- amorphous In-Ga-Zn oxide (In:Ga:Zn = 5:1:3), O atom (bonded to 3 In and 1 Zn; to 2 In and 1 Zn without the defect; 2.82 Å from the defect) at an O vacancy holding two H (charge +2; as one H on metal and a hydroxyl; the missing O was bonded to 2 In and 2 Zn; nearest metals In at 1.9 Å, Zn at 2.1 Å, Zn at 2.2 Å, In at 2.6 Å and Zn at 3.7 Å): r2SCAN meta-GGA (remark: such values missed their lab check; a learned potential made the glass; the sign means little, as η is near 1) quadrupole coupling C_Q of ¹⁷O 2.38 MHz, field-gradient asymmetry η 0.90
- α-Ga2O3 (R-3c) doped with Nb on 3.12% of the Ga sites (1.3×10²¹ cm⁻³), periodic array of neutral dopants, at the undoped r2SCAN lattice, no spin-orbit coupling: HSE06 on r2SCAN geometries (remark: not checked against measurements) theoretical band gap of the undoped host 4.616 eV